{"formula": "HfTi5Ga6 intermetallic", "sg": "Immm, #71", "xc": "PBEsol", "ΔE_f [eV/atom]": -0.51}
{"formula": "HfTiSiGeO8", "sg": "Imm2", "xc": "PBEsol", "ΔE_f [eV/atom]": -2.67}
{"formula": "Ba2PdPH", "sg": "P2_1/m, #11", "xc": "r2SCAN", "ΔE_f [eV/atom]": -0.92}
{"formula": "AlBP2", "sg": "Pmn21", "xc": "PBEsol", "ΔE_f [eV/atom]": -0.28}
{"formula": "MoInO4 (molybdenum indium oxide)", "sg": "I4_1md, #109", "xc": "BEEF-vdW", "remark": "doubtful: it includes the strain energy of another functional's geometry", "ΔE_f [eV/atom]": -1.72}
{"formula": "TaNbAgS4 (tantalum niobium silver sulfide)", "sg": "P3m1, #156", "case": "nanosheet, 1-layer-thick film", "xc": "r2SCAN+D3(BJ)", "ΔE_f [eV/atom]": -1.07}
{"formula": "InAlSe3 (indium aluminum selenide)", "sg": "R3m, #160", "case": "nanosheet, 1-layer-thick film", "xc": "PET-OMAD-S+D3(BJ) (machine-learned potential)", "ΔE_f [eV/atom]": -0.50}
{"formula": "In5Al2P5Sb2", "sg": "R3m, #160", "xc": "r2SCAN", "ΔE_f [eV/atom]": -0.33}
{"formula": "NbAuSe2 (niobium gold selenide)", "sg": "P6_3/mmc, #194", "xc": "optB88-vdW", "remark": "doubtful: it includes the strain energy of another functional's geometry", "ΔE_f [eV/atom]": -0.56}
{"formula": "ordered In0.5Ga1.5Te5", "sg": "Cm, #8", "xc": "PET-OMAD-S+D3(BJ) (machine-learned potential)", "ΔE_f [eV/atom]": -0.17}
{"formula": "LaAu3Al3 intermetallic", "sg": "Pmmn, #59", "xc": "r2SCAN", "ΔE_f [eV/atom]": -0.73}
{"formula": "V4Ru4Ir5 intermetallic", "sg": "I4/m, #87", "xc": "PBEsol", "ΔE_f [eV/atom]": -0.31}
{"formula": "RuPt", "sg": "P4/mmm", "xc": "r2SCAN-L", "ΔE_f [eV/atom]": 0.08}
{"formula": "Ti4CoNiAl5 intermetallic", "sg": "Pm, #6", "xc": "PBEsol", "ΔE_f [eV/atom]": -0.44}
{"formula": "CrPd4Au4", "sg": "I4/mmm", "xc": "HSE06", "remark": "not the ground state; doubtful: it includes the strain energy of another functional's geometry", "ΔE_f [eV/atom]": -0.19}
{"formula": "Ti2Ru6C (titanium ruthenium carbide)", "sg": "Fm-3m, #225", "xc": "vdW-DF-cx", "remark": "doubtful: it includes the strain energy of another functional's geometry", "ΔE_f [eV/atom]": -0.27}
{"formula": "RbCdInI4Br2", "sg": "C2, #5", "xc": "r2SCAN", "ΔE_f [eV/atom]": -1.16}
{"formula": "Y6Ga2Al", "sg": "P-62m", "xc": "MACE-MPA-0 (machine-learned potential)", "ΔE_f [eV/atom]": -0.37}
{"formula": "Hf2CuZn6 intermetallic", "sg": "P-3m1, #164", "xc": "HSE06", "remark": "doubtful: it includes the strain energy of another functional's geometry", "ΔE_f [eV/atom]": -0.12}
{"formula": "HfTiZr8In2 intermetallic", "sg": "C2/m, #12", "xc": "WC", "remark": "doubtful: it includes the strain energy of another functional's geometry", "ΔE_f [eV/atom]": -0.13}
{"formula": "Pt4CoNiCu8 intermetallic", "sg": "P2/m, #10", "xc": "BEEF-vdW", "remark": "doubtful: it includes the strain energy of another functional's geometry", "ΔE_f [eV/atom]": -0.02}
{"formula": "Mg6Cd2Zn4Te3S9", "sg": "Pm, #6", "xc": "TM", "remark": "doubtful: it includes the strain energy of another functional's geometry", "ΔE_f [eV/atom]": -0.88}
{"formula": "WMn2Al intermetallic", "sg": "Fm-3m, #225", "xc": "LDA", "remark": "doubtful: it includes the strain energy of another functional's geometry", "ΔE_f [eV/atom]": -0.23}
{"formula": "TaTe4I", "sg": "P-1", "xc": "PET-OMAD-S+D3(BJ) (machine-learned potential)", "remark": "doubtful: it relaxed to a cell whose proportions differ from the given one's by over 8%", "ΔE_f [eV/atom]": -0.33}
{"formula": "VNbO4", "sg": "Cmm2", "xc": "BEEF-vdW", "remark": "doubtful: it includes the strain energy of another functional's geometry", "ΔE_f [eV/atom]": -2.51}
{"formula": "HfSn3S4Se4", "sg": "Cm, #8", "case": "nanosheet, 1-layer-thick film", "xc": "TM", "remark": "doubtful: it includes the strain energy of another functional's geometry", "ΔE_f [eV/atom]": -0.69}
{"formula": "MnRuNiGa intermetallic", "sg": "F-43m, #216", "xc": "r2SCAN", "ΔE_f [eV/atom]": -0.35}
{"formula": "YSnSbO6", "sg": "P-31m, #162", "xc": "r2SCAN", "ΔE_f [eV/atom]": -2.37}
{"formula": "IrPtSn4", "sg": "P4/mmm", "xc": "HSE06", "remark": "doubtful: it includes the strain energy of another functional's geometry", "ΔE_f [eV/atom]": -0.48}
{"formula": "Al2InSb3 (aluminum indium antimonide)", "sg": "Cmc2_1, #36", "xc": "HSE06", "ΔE_f [eV/atom]": -0.26}
{"formula": "Sn3TeSe3", "sg": "P21/m", "xc": "r2SCAN", "ΔE_f [eV/atom]": -0.32}
{"formula": "Mg6MnGa2 intermetallic", "sg": "P-62m, #189", "xc": "HSE06", "remark": "not the ground state; doubtful: it includes the strain energy of another functional's geometry", "ΔE_f [eV/atom]": -0.02}